Computed values

Within AMSET without the carriers' screening of phonons (r2SCAN's bands fitted to HSE06's, with spin-orbit coupling), monoclinic CuCd₂AlSe₂S₂ [Cm] is found to have a POP share of the total electron scattering rate at 600 K (pure crystal) of 95 %, a best-to-worst-axis S²σ ratio at 600 K from AMSET, at the electron concentration that maximizes the best-axis S²σ of 1.3, a (S²σ)_max along the best-performing axis (n-type, T = 600 K, AMSET) of 4.1 μW/(cm K²), an n-type electrical conductivity from AMSET at a carrier density of 10¹⁹ cm⁻³ and T = 600 K of 93 S/cm and a μe (n = 10¹⁹ cm⁻³, 600 K, AMSET) of 58 cm² V⁻¹ s⁻¹.

orthorhombic aluminum orthotantalate (AlTaO₄) [Pbcn] was studied in r²SCAN, where its max. principal κL (300 K, BTE, r2SCAN) equals 13.99 W/mK.

orthorhombic Sc₅Si₂Te₂ [Cmcm] was studied in r2SCAN, Reuss's bound at 300 K, where its r2SCAN Reuss-averaged bulk modulus at 300 K equals 58.3 GPa.

tetragonal ordered HgTe₀.₇₅Se₀.₂₅ [P4̄m2] was studied in r2SCAN+rVV10, where its D_calc equals 7.89 g/cm³, its formation energy with respect to competing phases equals 13 meV per atom, its E_coh equals 1.82 eV/atom and its N(EF) equals 0.01 per eV per atom.

Within Boltzmann equation in r2SCAN, B20 RuGe is found to have a highest-to-lowest directional ratio of lattice thermal conductivity κl at 300 K obtained by solving the BTE with r2SCAN force constants of 1.00, a lattice thermal conductivity along the least conductive direction at 300 K (BTE, r2SCAN) of 8.95 W/mK, a mean fractional phonon linewidth ⟨Γ/ω⟩ at T = 300 K from r²SCAN of 0.7 % and a κl,avg (300 K, phonon BTE, r2SCAN) of 8.95 W/mK.

Within Ziman's formula (on r2SCAN's electron-phonon coupling, with PBEsol's spin-orbit correction), Ta4Ni2N [Fd-3m] is found to have a temperature coefficient of the phonon-limited resistivity at 300 K (r2SCAN, with any spin-orbit correction) of 0.367 % per K.

beta-Ga2O3 [C2/m] was studied in an optimally tuned hybrid with spin-orbit coupling, where its calculated energy band gap equals 5.1 eV. Measurements on it find a band gap of 4.9 eV (direct).

Within HSE, cubic antiperovskite Na₃OI is found to have a calculated energy band gap of 3.5 eV.

rhombohedral La₃BiO₆ (lanthanum bismuth oxide) [R3̄] was studied in HSE, where its net magnetization equals 0.0 μB/atom.

Within r²SCAN, MnPd6Zn5 [Cmmm] is found to have a largest local moment of 4.13 Bohr magnetons, a magnetization of 0.00 T, an absolute spin polarisation at the Fermi level of 0.00 % and a magnetic energy difference ΔE = E_other − EFM (lowest-energy other order) of -35 meV per magnetic atom.

The (111) face of tetragonal intermetallic Y₂Au₂In [P4/mbm] was studied in r²SCAN, where its γ_surf equals 1.1 J/m².

Within r²SCAN, tetragonal Ca₂ScPt₇As₃ (calcium scandium platinum arsenide) [I4̄m2] is found to have a net magnetization of 0.0 μB/atom.

Within r²SCAN, tetragonal AgBe₂GaS₄ (silver beryllium gallium sulfide) [I4̄2m] is found to have a modulus of rigidity (G) of 39 GPa and a modulus of elasticity in tension of 100 GPa.

orthorhombic AgMoO₂(AsO₄) [P2₁2₁2₁] was studied in r2SCAN, from the elastic constants, where its compressional wave speed in the polycrystal equals 3.77 km/s, its vt (polycrystal) equals 2.21 km/s and its elastic Debye temperature equals 280 K.

orthorhombic Mg₂GeSe₄ [Pnma] was studied in r²SCAN, where its mean atomic volume equals 24 Å^3/atom.

Within r2SCAN+rVV10, β-oxovanadium(IV) sulfate [Pnma] (remark: without LO-TO splitting) is found to have a highest-frequency Γ mode without LO–TO splitting of 1212 cm^-1.

Within Boltzmann equation in r2SCAN, PbFCl-type NdSeF is found to have a proportion of κL due to wave-like phonon tunnelling at 300 K (Boltzmann equation, r2SCAN) of 2.96 %, a highest-to-lowest directional ratio of lattice thermal conductivity κl at 300 K obtained by solving the BTE with r2SCAN force constants of 1.24, a lattice thermal conductivity along the least conductive direction at 300 K (BTE, r2SCAN) of 3.85 W/mK, a mean fractional phonon linewidth ⟨Γ/ω⟩ at T = 300 K from r²SCAN of 2.3 % and an average lattice thermal conductivity at 300 K (r2SCAN) of 4.46 W/mK.

Within derived from displacements and Berry phases for the dielectric response (r2SCAN+U), monoclinic Ba₄CaCu₂V₄F₂₈ [C2] is found to have an average frequency of the IR-active modes of 67 cm^-1.

Within r²SCAN, body-centered cubic elemental tantalum is found to have a hyperbolic bandwidth of 0.00 eV, a CIELAB chroma C*ab of 15, a L* of 68, an a* value of 15, a b* color value (+ yellow, − blue) of -3 and a minimum plasma energy over polarizations of 8.85 eV.

Within r²SCAN, tetragonal Pd₇ZnP₂ (palladium zinc phosphide) [I4/mmm] is found to have a r2SCAN resistivity of a square wire of width 8 nm at 300 K, including any spin-orbit correction of 31.1 μΩ-cm, a Drude momentum relaxation time of electrons at 300 K in r2SCAN, with any spin-orbit coupling correction included of 12.8 fs, a Ziman resistivity ρe-ph at T = 77 K (r²SCAN plus SOC correction, if any) of 3.11 μΩ-cm, a plasma energy ħω_p calculated with r2SCAN, including any SOC shift of 4.70 eV, a temperature coefficient of the phonon-limited resistivity at 300 K (r2SCAN, with any spin-orbit correction) of 0.359 % per K and a ρ_max/ρ_min over directions (r2SCAN, SOC-corrected where applicable) of 1.28.

Within harmonic phonons (r2SCAN+U, with PBEsol+U's Born charges), cubic calcium copper titanium oxide (CaCu₃Ti₄O₁₂) [Im3̄] (element: Cu) is found to have a square root of the one-axis MSD of copper atoms at 0 K calculated with r²SCAN+U of 0.0395 Å, a square root of the one-axis MSD of copper atoms at 298 K calculated with r²SCAN+U of 0.0684 Å and a minimum r2SCAN+U frequency over Γ-point optical phonons and cell-doubling zone-boundary phonons of 109 cm^-1.

Within r²SCAN, rhombohedral Sc₃Ti₅N₈ (scandium titanium nitride) [R3̄m] is found to have a mean atomic volume of 10 Å^3/atom.

cubic Zn₃BeTe₄ (zinc beryllium telluride) [P4̄3m] was studied in HSE, where its mean atomic volume equals 27 Å^3/atom.

Bi6O8S [R-3] was studied in HSE, where its calculated energy band gap equals 2.9 eV.